At the DD-PBE0 on HSE06 geometries level, H_{i}-V_{Si} in zincblende silicon carbide (3C polytype, charge -1, spin 1, about C3v symmetry, nucleus: C with 3 Si at 1.83 Å, with the most spin, mean of 3 alike) shows an isotropic ¹³C hyperfine coupling a of 56.5 MHz, an axial ¹³C hyperfine coupling b (A∥ = a + 2b) of 22.6 MHz and a net spin on the atom (in its Voronoi cell) of 0.507 electrons. At the r2SCAN on HSE06 geometries level, V_{C} in cubic diamond (carbon) (charge +1, spin 1/2, about C2v symmetry, nucleus: C with 4 C at 1.50 to 1.56 Å, 1.5 Å from the atom with the most spin, mean of 4 alike) (remark: in a test radical the isotropic part was over 25% off the all-electron value) shows an isotropic ¹³C hyperfine coupling a of -15.7 MHz and an axial ¹³C hyperfine coupling b (A∥ = a + 2b) of 1.33 MHz.